Computed values

| formula | space group | case | theory | isomer shift (IS) at the Np site relative to NpAl2 [mm/s] |
|---|---|---|---|---|
| tetragonal CdFeNpO6 | No. 102 | Np-237 Moessbauer spectrometry | r2SCAN | -78 |
| monoclinic Na2NpPbS4 | No. 10 | Np-237 Moessbauer spectrometry | r2SCAN | -2 |